Calculated properties

CaAg6Ga4 (space group P-6m2, hexagonal), Sn replacing Ga (Sn_Ga) (9-fold site), 1 in every 12 substituted by PET-OMat-S (machine-learned potential) -> substitution energy 0.33 eV
Sc5O2 (space group P-1, triclinic), vanadium replacing Sc (site 3 of 3), 1 in every 20 substituted by BLYP (remark: doubtful: it includes the strain energy of another functional's geometry) -> substitution energy 1.25 eV
YNpSb2 (space group P4/mmm, tetragonal), Zr replacing Np (Zr_Np), 1 in every 8 substituted by DFT-PBEsol -> substitution energy -1.45 eV
KCl3 (space group P-1), S substituting for Cl (4-fold site), 1 in 24 by DFT (LDA) (remark: doubtful: it includes the strain energy of another functional's geometry) -> substitution energy 1.41 eV
post-perovskite CaIrO3, Cl replacing O (Cl_O) (4-fold site), 1 in every 18 substituted by DFT-PBEsol -> substitution energy 2.76 eV
Cu3Nb2O8 (space group P-1, triclinic), Be replacing Cu (Be_Cu) (site 1 of 2), 1 in every 6 substituted by DFT-r2SCAN (remark: not the ground state) -> substitution energy -3.05 eV
B11 TiAu (space group P4/nmm, tetragonal), Mg replacing Au (Mg_Au), 1 in every 16 substituted by DFT-r2SCAN -> substitution energy 0.77 eV
V6IrNi (space group Pm-3, cubic), Ru replacing Ir (Ru_Ir), 1 in every 4 substituted by DFT (LDA) (remark: doubtful: it includes the strain energy of another functional's geometry) -> substitution energy 0.92 eV
ordered Cd0.75Hg0.25Te (space group I-42m, tetragonal), Se replacing Te (Se_Te), 1 in every 16 substituted by r2SCAN+rVV10 (remark: doubtful: it includes the strain energy of another functional's geometry) -> substitution energy -0.27 eV
ordered Mg0.375Cd0.25Zn0.375O (space group Pm, monoclinic), Li replacing Zn (Li_Zn) (site 3 of 3), 1 in every 6 substituted by PET-MAD-S 1.6 (machine-learned potential) -> substitution energy 1.13 eV
α-Sn (space group Fd-3m, cubic), substitutional Na (Na_Sn), 1 in every 32 substituted by TM (remark: doubtful: it includes the strain energy of another functional's geometry) -> substitution energy 1.46 eV
Nb3Rh (space group P4/mmm, tetragonal), W replacing Nb (W_Nb) (next to 8 Nb), 1 in every 24 substituted by r2SCAN+SOC (remark: doubtful: it includes the strain energy of another functional's geometry) -> substitution energy 0.26 eV